DFT results

## Fe3Co3Pt2Ni2 [P4mm], (110) surface, 3.9 Å film
PBEsol+DMFT results
largest paramagnetic-state d-shell local moment at long times: 2.707 μB
largest instantaneous d-electron local moment: 2.869 μB

## CaCu$_3$O$_4$ [Pm$\bar{3}$n]
PBEsol+DMFT results
largest paramagnetic-state d-shell local moment at long times: 0.805 μB
largest instantaneous d-electron local moment: 0.927 μB

## chalcopyrite CuAlTe$_2$, Pd$_{Al}$, substituted fraction x = 1/8
PBEsol+DMFT results
largest paramagnetic-state d-shell local moment at long times: 0.046 μB
largest instantaneous d-electron local moment: 0.541 μB

## Rh4Co5 [I4/mmm], Zn substituting for Co (next to 8 Co and 4 Rh), 1 in 15
PBEsol+DMFT results
largest paramagnetic-state d-shell local moment at long times: 0.989 μB
largest instantaneous d-electron local moment: 1.721 μB

## FeCoPt [I4mm]
PBEsol+DMFT results
largest paramagnetic-state d-shell local moment at long times: 2.215 μB
largest instantaneous d-electron local moment: 2.596 μB

## NaMnBi [P4/nmm]
PBEsol+DMFT results
largest paramagnetic-state d-shell local moment at long times: 4.644 μB
largest instantaneous d-electron local moment: 4.684 μB

## NbCo$_4$Al [F$\bar{4}$3m], Ta$_{Nb}$, substituted fraction x = 1/4
PBEsol+DMFT results
largest paramagnetic-state d-shell local moment at long times: 0.238 μB
largest instantaneous d-electron local moment: 1.742 μB

## BaRuIrGe2 [I-4m2]
PBEsol+DMFT results
largest paramagnetic-state d-shell local moment at long times: 0.084 μB
largest instantaneous d-electron local moment: 1.436 μB
quasiparticle mass renormalization: 1.078

## Ti4Ta4W3 [C2/m], (100) surface, 14.4 Å film
PBEsol+DMFT results
largest paramagnetic-state d-shell local moment at long times: 0.310 μB
largest instantaneous d-electron local moment: 1.673 μB
quasiparticle mass renormalization: 1.138

## Ta$_3$Ru (110) surface [Fm$\bar{3}$m], d$_{slab}$ = 4.5 Å
PBEsol+DMFT results
largest paramagnetic-state d-shell local moment at long times: 0.087 μB
largest instantaneous d-electron local moment: 1.537 μB
quasiparticle mass renormalization: 1.039

## TaCo2 [Fd-3m]
PBEsol+DMFT results
largest paramagnetic-state d-shell local moment at long times: 0.237 μB
largest instantaneous d-electron local moment: 1.477 μB

## FeBiO$_4$ [I4$_1$md]
PBEsol+DMFT results
largest paramagnetic-state d-shell local moment at long times: 3.579 μB
largest instantaneous d-electron local moment: 3.738 μB